DFT results

LAK ΔSCF on r2SCAN geometries gives an O atom (neighbours Ga at 1.84 Å (which has 4 O), Ga at 1.85 Å (4 O), In at 2.39 Å (4 O); 3.16 Å from the defect) at an O vacancy holding one H (charge -1; as H on metal; the missing O was bonded to 3 In; nearest metals In at 1.6 Å, In at 2.1 Å, Ga at 3.1 Å, In at 3.5 Å and In at 3.6 Å) in amorphous In-Ga oxide (In:Ga = 1:1) (remark: not checked against measurements; a learned potential made the glass; it may ionize in a larger cell; metals trap two of the electrons, and in HSE06 such forms are almost never as stable as charge +1; without the cell's charged background, about 0.2 eV higher per unit of positive charge) a core-level O 1s binding-energy shift (relative to its element's mean in the defect-free film) of -0.15 eV.

PBEsol ΔSCF on r2SCAN+rVV10 geometries gives an O atom (in C3H6O; bonded to C, and to Si of the surface; accepting an H bond from O) of reacted acetone (inserted into a surface Si-O bond) on a-SiO2 functionalized with OH at 4.1 groups/nm² (surface concentration Γ = 0.69 nm⁻²) (remark: not checked against measurements; one small patch, and a learned potential made the glass; the surface is metastable, as it has a lower form; other products may be lower) a core-level O 1s binding-energy shift (relative to O bonded to C in gaseous acetone) of 0.57 eV.

PBEsol ΔSCF on r2SCAN+rVV10 geometries predicts that an O atom (in C2H3O2; bonded to C, and to 2 Hf of the surface) of reacted acetic acid (split into C2H3O2 (on Hf) and H (on N)) on aminated monoclinic HfO2(001) slab with 3.8 NH2 and 3.8 OH per nm², both in bridge sites (surface concentration Γ = 0.95 nm⁻²) (remark: not checked against measurements; the surface is metastable, as it has a lower form; other products may be lower) has a core-level O 1s binding-energy shift (relative to O bonded to C in gaseous AcOH) of -1.78 eV.

LAK ΔSCF on r2SCAN geometries predicts that an O atom (neighbours In at 2.15 Å (which has 5 O), In at 2.23 Å (5 O), In at 2.27 Å (6 O), In at 2.27 Å (6 O)) in amorphous InGaZnO_x (In/Ga/Zn molar ratio 2/1/1) (pristine structure from quench run 7) (remark: not checked against measurements; a learned potential made the glass) has a core-level O 1s binding-energy shift (relative to its element's mean in the defect-free film) of -0.24 eV.